Simulation summary

orthorhombic Y₂RhAs in No. 38
functional: DFT-r2SCAN
resistivity–mean free path product along the worst axis: 371 ×10⁻¹⁶ Ω m²

Zn7Ga in I4/mmm
functional: DFT-r2SCAN
resistivity–mean free path product along the worst axis: 6.53 ×10⁻¹⁶ Ω m²

tetragonal La₂Ni₄ZnSi₃ in No. 115
functional: DFT-r2SCAN
resistivity–mean free path product along the worst axis: 26.1 ×10⁻¹⁶ Ω m²

tetragonal La₂Pd₃CuGe₄ in No. 115
functional: DFT-r2SCAN
resistivity–mean free path product along the worst axis: 23.9 ×10⁻¹⁶ Ω m²